Computed values

At the Stillinger-Weber (force field) level, a sheet of Mo4S6TeSe shows a mixing energy relative to isostructural Mo2S3Se and Mo2S3Te sheets of 0.682 meV atom⁻¹.